YB6 (space group Pm-3m, no. 221), N_B, substituted fraction x = 1/48 by PET-MAD-S 1.6 (machine-learned potential) -> substitution energy 2.22 eV
HgAg2GeS3Se (space group Cm, no. 8), In_Hg, substituted fraction x = 1/4 by PBEsol+D3 (remark: doubtful: it includes the strain energy of another functional's geometry) -> substitution energy -0.37 eV
Au6MgBa2Si (space group R-3m, no. 166), Ag_Au, substituted fraction x = 1/18 by PET-OMat-S (machine-learned potential) -> substitution energy 0.59 eV
ordered Zr0.5Ti0.5Se2 (space group P2/m, no. 10), Rh_Zr, substituted fraction x = 1/4 by r2SCAN meta-GGA (remark: doubtful: it includes the strain energy of another functional's geometry) -> substitution energy 3.65 eV
CuAg12Au3 (space group P4/mmm, no. 123), Pb_Ag (site 1 of 5), substituted fraction x = 1/24 by r2SCAN meta-GGA -> substitution energy 0.46 eV
Zr2BiNaO6 (space group R3, no. 146), S_O (4-fold site), substituted fraction x = 1/18 by MACE-MPA-0 (machine-learned potential) -> substitution energy 2.96 eV
In3Sc2Y3N8 (space group Cm, no. 8), Mg_Sc (site 2 of 2), substituted fraction x = 1/4 by PET-OMat-S+D3(BJ) (machine-learned potential) -> substitution energy 3.14 eV
2H-NbSe2, N_Se, substituted fraction x = 1/16 by MACE-MPA-0 (machine-learned potential) (remark: doubtful: it includes the strain energy of another functional's geometry) -> substitution energy 1.12 eV
Al5InP4Sb2 (space group P3m1, no. 156), Te_Sb (next to 1 Al and 3 In), substituted fraction x = 1/6 by PET-MAD-S 1.6 (machine-learned potential) -> substitution energy -0.37 eV
Zn4Mg3O7 (space group Imm2, no. 44), Ca_Mg (site 2 of 2), substituted fraction x = 1/6 by r2SCAN+SOC (remark: doubtful: it includes the strain energy of another functional's geometry) -> substitution energy -0.02 eV
RuTaBaAs2 (space group I-4m2, no. 119), Sn_As, substituted fraction x = 1/10 by HSE06 hybrid DFT -> substitution energy 1.64 eV
Ir5Ge7 (space group I4mm, no. 107), Fe_Ir (5-fold site), substituted fraction x = 1/15 by DFT (PBEsol) -> substitution energy 0.50 eV
Zr3GeO8 (space group I-42m, no. 121), Re_Zr (4-fold site), substituted fraction x = 1/12 by HSE06 hybrid DFT -> substitution energy 8.48 eV
HfZn2O4 (space group C2/m, no. 12), Sb_Zn, substituted fraction x = 1/10 by r2SCAN meta-GGA -> substitution energy 3.24 eV
hexagonal NbB2, Ba_Nb, substituted fraction x = 1/8 by HSE06 hybrid DFT (remark: doubtful: it includes the strain energy of another functional's geometry) -> substitution energy 7.94 eV
CaZrSi2O7 (space group C2), B substituting for Si, 1 in 6 by r2SCAN meta-GGA (remark: doubtful: two programs disagree under PBEsol) -> substitution energy 4.35 eV
ordered Hf0.5Zr1.5AlC (space group P3m1, no. 156), Ge_C (next to 6 Zr), substituted fraction x = 1/8 by r2SCAN meta-GGA -> substitution energy 3.13 eV
TiNi2Al5 (space group P2/m), In substituting for Al (site 3 of 4), 1 in 20 by BEEF-vdW (remark: doubtful: it includes the strain energy of another functional's geometry) -> substitution energy 1.12 eV
TaTe2Br2 (space group C2/m), Sb substituting for Te (4-fold site), 1 in 16 by SevenNet-0 (machine-learned potential) (remark: doubtful: it includes the strain energy of another functional's geometry) -> substitution energy 0.34 eV
Te2Se (space group R3m, no. 160), Sb_Se, substituted fraction x = 1/16 by vdW-DF2 (remark: doubtful: it includes the strain energy of another functional's geometry) -> substitution energy 0.72 eV
Ca3AsP2 (space group P-62m, no. 189), Si_As, substituted fraction x = 1/6 by r2SCAN meta-GGA -> substitution energy 2.10 eV
Sn2GeS2Se4 (space group P3m1), Ga substituting for Sn (next to 3 S and 3 Se), 1 in 8 by PET-OMat-S+D3(BJ) (machine-learned potential) (remark: doubtful: it relaxed to a cell whose proportions differ from the given one's by over 8%) -> substitution energy 0.44 eV
Bi4MgO8 (space group P-1, no. 2), N_O (next to 3 Bi), substituted fraction x = 1/16 by r2SCAN+D4 -> substitution energy 4.33 eV
CuBS2 (space group I-42d), Sn substituting for B, 1 in 8 by r2SCAN meta-GGA -> substitution energy 2.47 eV
Y3Mg4Sr (space group P4/mmm, no. 123), Li_Mg, substituted fraction x = 1/16 by r2SCAN meta-GGA -> substitution energy 0.45 eV
CrNbCN (space group R3m), Sn substituting for Nb, 1 in 7 by BEEF-vdW (remark: doubtful: it includes the strain energy of another functional's geometry) -> substitution energy 5.16 eV
Mo3NbSe6Te2 (space group P1, no. 1), P_Se (site 1 of 6), substituted fraction x = 1/12 by r2SCAN+D3(BJ) -> substitution energy 1.17 eV
PtRhFeMg (space group F-43m, no. 216), Ag_Rh, substituted fraction x = 1/8 by PET-OMat-S (machine-learned potential) -> substitution energy 0.90 eV
LN-type TiZnO3, Cu_Zn, substituted fraction x = 1/8 by SCAN+rVV10 (remark: doubtful: it includes the strain energy of another functional's geometry) -> substitution energy 2.00 eV
shcherbinaite (V2O5), Te_V, substituted fraction x = 1/8 by r2SCAN meta-GGA (remark: doubtful) -> substitution energy 6.61 eV
Sc2Se (space group P63/mmc, no. 194), Cl_Se, substituted fraction x = 1/8 by MS0 -> substitution energy 0.27 eV
chalcopyrite MgGeP2, Mn_Ge, substituted fraction x = 1/8 by HSE06 hybrid DFT (remark: doubtful: it includes the strain energy of another functional's geometry) -> substitution energy 1.47 eV